First-principles data

formula	space group	method	remark	result
VP4	C2/c	r2SCAN	-	ΔH_f -0.4 eV per atom
BaMnO8S2	R-3	r2SCAN+U	-	site-resolved magnetic moment (Mn) 4.33 μ_B
BaS4Sb2	P21/c	HSE06	-	calculated bandgap 2.2 eV
AlBaPt	P4/nmm	r2SCAN+rVV10	-	Ba 5d PDOS at E_F (states/eV/Ba atom) 0.72; Pt 5d PDOS at E_F (states/eV/Pt atom) 0.25; Al 3p PDOS at E_F (states/eV/Al atom) 0.47
Ca2Ni6YZn9	P6/mmm	r2SCAN	-	free-carrier plasma energy without interband screening 4.36 eV; smallest principal Drude plasma energy ħω_p 3.37 eV; lowest-energy plasmon 12.56 eV; plasmonic quality factor −ε_1/ε_2 at 633 nm 0.35; percentage of solar radiation absorbed by an opaque slab 35 %; luminous transmittance of a 10 nm thick film 30 %
Pd5SZn	P4/mmm	r2SCAN	metallic, and in good metals electrons carry most of the heat	electronic heat conductivity λ_e at 300 K by the Wiedemann–Franz–Lorenz law 19 W/m-K; Pugh's ratio B/G 3.21; longitudinal sound velocity 4.79 km s⁻¹; sound velocity v_T (shear mode) 2.25 km s⁻¹; average elastic wave velocity v_m 2.53 km s⁻¹; T_D 306 K; glass limit of κ_lat 0.85 W/m-K
Cs5RbZnFeO5	Cm	r2SCAN+U	-	convex hull distance ΔE_hull 18 meV per atom; D_calc 4.80 g/cc
Ag3HfSc3Se8	R-3m	r2SCAN	-	electron effective mass m* 0.98 m0
CrP2RbSe7	C2	r2SCAN+rVV10	-	shortest P–Se bond length 2.18 Å; shortest Cr–Se bond length 2.53 Å; shortest Rb–Se bond length 3.49 Å
F6Na4Ni	R-3c	r2SCAN+U	-	average volume per atom 12 Å³ per atom
copper germanate (CuGeO3)	R-3	HSE06	-	magnitude of the largest Cu magnetic moment within atomic spheres 0.74 μ_B
Br6NaRu	P42/m	r2SCAN+rVV10	-	electron effective mass m* 4.60 m0